{"formula": "chlorine substituting for oxygen in amorphous InGaZnO4 with a low density of 4.75 g/cm³", "case": "on O site, pre-defect bond distances to Ga/Zn/In = 1.83/2.00/2.06 Å", "xc": "HSE06 (relaxed in HSE06)", "remark": "a learned potential made the glass; not checked against measurements; one site in one model; the ion has left its site, so it's more like an interstitial near a neutral vacancy", "transition level below conduction band (+1/-1) [eV]": -0.20}